DFT results

DFT-r2SCAN run on Hg3Cd5Te8 in Cm, No. 8 finished: a = 30.41 Å, b = 4.644 Å, cell parameter along the c axis = 8.041 Å
DFT-PBEsol run on PdPtTeSe3 in Pc, No. 7 finished: a = 7.428 Å, b = 5.905 Å, cell parameter along the c axis = 6.032 Å, mass density = 8.361 g/cm3, mean distance to the closest neighbouring atom = 2.463 Å, β (conventional cell) = 90.57 degrees
DFT-r2SCAN run on NiAs-type TiSe in P63/mmc, Ga substituting for Ti, 1 in 18 finished: a = 3.481 Å, cell parameter along the c axis = 6.704 Å, mean distance between the dopant and its 6 nearest neighbours = 2.679 Å, volume change per atom = 2.511 %
DFT-r2SCAN run on SnInSb in P3m1, No. 156, Mg replacing In (Mg_In), substitution level 1/9 finished: a = 4.316 Å, cell parameter along the c axis = 5.483 Å, mean distance between the dopant and its 6 nearest neighbours = 3.138 Å, volume change per atom = -0.614 %
DFT-r2SCAN run on BiAg6Mg in P-6m2, No. 187, Li replacing Mg (Li_Mg), substitution level 1/6 finished: a = 6.067 Å, cell parameter along the c axis = 4.800 Å, mean distance between the dopant and its 12 nearest neighbours = 2.993 Å, volume change per atom = -0.233 %
DFT-r2SCAN run on CoAuCuSn3 in P-3m1, Fe substituting for Cu, 1 in 6 (remark: doubtful) finished: a = 4.103 Å, cell parameter along the c axis = 15.76 Å, mean distance between the dopant and its 8 nearest neighbours = 2.659 Å, volume change per atom = 0.208 %
DFT-r2SCAN run on FeHf6Te2 in P31m, No. 157 finished: a = 7.716 Å, cell parameter along the c axis = 3.531 Å
DFT-r2SCAN run on MoWTa2N4 in P3m1, No. 156 finished: a = 2.884 Å, cell parameter along the c axis = 11.62 Å
DFT-r2SCAN run on LaS2 in Pnma, Cl substituting for S (site 2 of 3), 1 in 32 finished: a = 8.197 Å, b = 16.54 Å, cell parameter along the c axis = 4.123 Å, average nearest-neighbor distance at the doped site = 2.960 Å, volume change per atom = -0.200 %
r2SCAN+D3(BJ) run on indium(II) selenide in C2/m, No. 12 finished: a = 6.979 Å, b = 4.031 Å, cell parameter along the c axis = 8.762 Å, mass density = 5.416 g/cm3, mean distance to the closest neighbouring atom = 2.646 Å, average nearest-neighbor distance around Se (CN = 3) = 2.646 Å; vs measured: InSe (phase not stated): density 5.55 g/cm³
DFT-r2SCAN run on Cd8S3Se5 in P3m1, No. 156, As replacing Se (As_Se) (site 2 of 5), substitution level 1/15 finished: a = 4.261 Å, cell parameter along the c axis = 27.99 Å, mean distance between the dopant and its 4 nearest neighbours = 2.600 Å, volume change per atom = -0.069 %
r2SCAN+rVV10 run on gallium monoselenide in P-6m2, No. 187, Ti replacing Ga (Ti_Ga) (site 1 of 2), substitution level 1/16 finished: a = 3.770 Å, cell parameter along the c axis = 16.07 Å, mean distance between the dopant and its 4 nearest neighbours = 2.489 Å, volume change per atom = 0.772 %